Calculated properties

## TiMoC in I4̄m2, (100)-oriented surface, 8.5 Å thick film
r2SCAN results
mean distance to the closest neighbouring atom: 2.041 Å
film thickness (nucleus to nucleus): 6.639 Å
minimum nearest-neighbour distance: 1.986 Å

## RuNiSi₂ in P4/mmm, (110)-oriented surface, 4.1 Å thick film
r2SCAN results
remark: doubtful: it includes the strain energy of another functional's geometry
surface energy: 1.17 J/m2

## PtNi₃Al₄ in C2/m, Ir dopant on a Pt site, 1 out of 4
PBE results
remark: doubtful: it includes the strain energy of another functional's geometry
ΔE_sub: 0.24 eV

## Mg in R-3m, (0001) surface, 20.8 Å film
PET-OMAD-S (machine-learned potential) results
surface energy: 0.59 J/m2
experimental value: Mg (P63/mmc): mean surface energy 0.79 J/m²

## TiNbO₄, film, in (100) orientation,, film thickness ca. 10 Å, Miller indices {110} in the underlying tetragonal lattice, Se substitution at the outermost O positions
PBE results
work function: 5.06 eV

## Au3Ag3Sn2 in P-6m2, Bi substituting for Sn (site 1 of 2), 25% Bi
LDA results
remark: doubtful
near-Fermi-level density of states (DOS, window half-width ≈ 0.4 eV): 0.279 states/eV per atom

## Sn₆Ge₃Si₅ in P1, neutral Si vacancy defect (next to 1 Ge and 3 Si), 28-atom supercell
r2SCAN results
near-Fermi-level density of states (DOS, window half-width ≈ 0.4 eV): 0.225 states/eV per atom

## Ti₆CP₅ in P2/m
r2SCAN results
near-Fermi-level density of states (DOS, window half-width ≈ 0.4 eV): 0.525 states/eV per atom